| crystal | system | functional | remark | E_final − E_initial (relaxed slab + outgoing species at rest vs. untouched slab + free projectile) [eV] |
|---|---|---|---|---|
| fluorinated monoclinic HfO2(-111) at a coverage of 18.3 F nm⁻² | one impact of a neutral 5 eV Cl atom, incident along the normal, on a line that passes 1.14 Å from F 1.0 Å above the top and 1.30 Å from Hf 0.5 Å below the top, slab at 0 K | RPBE on r2SCAN geometries | not checked against measurements; one trajectory, not a mean; too near zero to tell its sign | -0.07 |
| Si(100)-2×1 fully covered by Br-Si-Si-Br dimers | one impact of a neutral 15 eV Ar atom, incident along the normal, on a line that passes 0.93 Å from Br 2.1 Å above the top and 0.70 Å from Si at the top, slab at 0 K | r2SCAN meta-GGA | not checked against measurements; one trajectory, not a mean | 3.40 |